Within MACE-MPA-0 (machine-learned potential), Pb7Gd3 in Cmmm (on the lattice of Gd3Sn7) is found to have a bulk elastic modulus of 74 GPa.
SbTeO in I4/mmm was studied in MS0, where its DOS within ~0.2 eV of EF equals 0.168 states/eV per atom.
Within DFT (PBEsol), AgRb2P in Cmcm is found to have a ρ_calc of 4.255 g/cc, an average nearest-neighbor distance ⟨dNN⟩ of 2.946 angstrom, a cell length a of 10.25 angstrom, a b-axis lattice constant of 7.796 angstrom, a length of lattice vector c of 6.053 angstrom and a mean bond length between the Rb site and its 15 nearest neighbours of 3.755 angstrom.
Within DFT (PBEsol), Fe3Si2 in R-3m (-0.75% biaxial strain in the (0001) plane) (remark: doubtful) is found to have a strain energy of 2.204 meV atom⁻¹.
Within SOGGA, hafnium nitride in P-62m (-1.5% biaxial strain in the (0001) plane) is found to have a strain energy of 9.096 meV atom⁻¹ and a mean biaxial stress (tension positive) of -7.816 GPa.
Within r2SCAN meta-GGA, TiCs2F2I4 in C2/m (on the lattice of Cs2TiF2Br4) is found to have an average nearest-neighbor distance ⟨dNN⟩ of 2.488 angstrom and an average I-site bond length (first coordination sphere) of 2.747 angstrom.
Within SevenNet-0 (machine-learned potential), Hf2SnSrO6 in P4/mmm is found to have an E_form of -2.9 eV/atom.
Within r2SCAN meta-GGA, NiCo5Fe2 in I4/mmm (-1% uniaxial strain along [001]) is found to have a theoretical energy band gap of 0.0 eV.
Within HSE06+D3(BJ), Pt3VSe4Te4 in P3m1 (spins ferromagnetic) is found to have a theoretical energy band gap of 0.0 eV.
Co7Ti3 in C2/m was studied in r2SCAN meta-GGA, where its shortest Ti–neighbor distance in the first coordination shell equals 2.387 angstrom and its longest center-to-vertex distance in the Ti coordination polyhedron equals 2.834 angstrom.
ZnAu2MgBa in C2 was studied in BEEF-vdW, where its theoretical energy band gap equals 0.0 eV.
Ge2Sn7C in Imm2 was studied in PET-OMat-S (machine-learned potential), where its volume equals 29 Å^3/atom.